MgAgLiSiSe3Te (space group P1, triclinic) / DFT-PBEsol / mean electron mass 0.20 electron masses
Sn2PtFeNb2 (space group I-42d, tetragonal) / AK13 (remark: doubtful) / mean electron mass 0.27 electron masses
Tl2Fr2I3Br (space group Pm, monoclinic) / DFT-HSE06 / mean electron mass 0.43 electron masses
CdAl4Sb4Te (space group R3m) / mBEEF / mean electron mass 0.19 electron masses
TlLaS2 (space group R3m, rhombohedral) / DFT-r2SCAN / mean electron mass 1.99 electron masses
RbKCs2S2 (space group P-4m2, tetragonal) / HSE03+SOC / mean electron mass 0.36 electron masses
PdNaCsO2 (space group C2/m, monoclinic) / DFT-r2SCAN / mean electron mass 0.68 electron masses
ordered ZnTe0.25Se0.75 (space group Cm, monoclinic) / DFT-HSE06 / mean electron mass 0.18 electron masses
PbZn2SeTe2 (space group Cm) / DFT-PBEsol / mean electron mass 0.51 electron masses
Ag2ZnGeS4 (space group I-42m) / DFT-r2SCAN / mean electron mass 0.18 electron masses
Cs3NaAu4 (space group Pm-3m) / mBJ / mean electron mass 0.43 electron masses
Rb5NaO2Te (space group P4/mmm) / TM / mean electron mass 0.36 electron masses
In2MgSe2S2 (space group P1, triclinic) / HLE17 / mean electron mass 0.31 electron masses
ordered CaSe0.75Te0.25 (space group I4/mmm, tetragonal) / DFT-r2SCAN (remark: doubtful) / mean electron mass 0.39 electron masses
SnNiScLi (space group F-43m, cubic) / rVV10 / mean electron mass 1.18 electron masses
BaSr2CaTe4 (space group Cmmm) / DFT-PBEsol (remark: doubtful) / mean electron mass 0.35 electron masses
Na2KAsS4 (space group I-42m, tetragonal) / DFT-r2SCAN / mean electron mass 0.76 electron masses
SrZnW2O8 (space group I-4) / r2SCAN-L / mean electron mass 0.90 electron masses
SrGe2Te3 (space group P-3m1, trigonal) / DFT-HSE06 / mean electron mass 0.21 electron masses
FeMg2H6 (space group Fm-3m, cubic), at 20 gigapascals / DFT-r2SCAN / mean electron mass 0.94 electron masses
In2YNaBr6 (space group R3, rhombohedral) / DFT-r2SCAN / mean electron mass 1.14 electron masses
FrCs4HBr4 (space group I4/m) / AM05 / mean electron mass 0.63 electron masses
TaScO4 (space group I4_1md, tetragonal) / DFT (LDA) / mean electron mass 0.88 electron masses
AlGaBaSe4 (space group P4/nbm, tetragonal) / optB88-vdW / mean electron mass 0.31 electron masses
HgCdSTe (space group Cm, monoclinic) / DFT-r2SCAN (remark: doubtful: the gap is so narrow that the bands may be inverted) / mean electron mass 0.04 electron masses
Cd4MgSe2Te3 (space group Imm2) / DFT-PBEsol / mean electron mass 0.08 electron masses
Pd2MnO6 (space group P-31m, trigonal) / MGGAC / mean electron mass 0.76 electron masses
Cd5S2Se2Te (space group R3m, rhombohedral) / DFT-HSE06 / mean electron mass 0.13 electron masses
MgGeN2 (space group P3m1, trigonal) / DFT-PBEsol (remark: doubtful: the gap is so narrow that the bands may be inverted) / mean electron mass 0.11 electron masses
Hf2H4SeS3 (space group Cm, monoclinic) / r2SCAN+D3(BJ)-ATM (remark: doubtful) / mean electron mass 0.62 electron masses
Zr2CN4 (space group P-3m1) / HLE17 / mean electron mass 0.77 electron masses
Cu2CdSiSe4 (space group I-42m, tetragonal) / DFT-HSE06 / mean electron mass 0.14 electron masses